Crystal  Symmetry  System  experimental value  Functional  Result
CuPt-ordered InGaP2  R3m  at 4.5 GPa  Ga0.5In0.5P (CuPt-ordered, R3m) at ambient pressure: band gap 1.85 eV (298 K, ordered alloy, smallest gap observed)  PBEsol  calculated Eg (direct) 0.906 eV
ordered WS1.75Te0.25  Cm  uniaxial strain ε = +0.8% along [100]  -  HSE06@PBE  calculated band gap 1.32 eV
TiWSi4  Amm2  -  -  PBEsol  formation energy per atom -0.32 eV atom⁻¹
TaRuIrCo  Pmmm  -1.6% uniaxial strain along [100]  -  PBEsol  atomic volume 13.6 Å³/atom
Sn6C5Ge  P3m1  -  -  PBE  D(E) averaged from about 0.4 eV below to about 0.4 eV above EF 0.159 states/eV per atom
ordered Cd0.5Zn0.5Te  R3m  -  -  PBE+U  calculated Eg (direct) 0.640 eV
KCaCO3F  P-6m2  -1.2% (0001) biaxial strain  -  PBEsol  strain energy 2.082 meV per atom; half-trace of the in-plane stress tensor (compression negative) -1.635 GPa
VAlO3  R-3  -4.5% biaxial strain in (0001), no Poisson relaxation  -  optB86b-vdW  net magnetic moment μ 0.20 Bohr magnetons per atom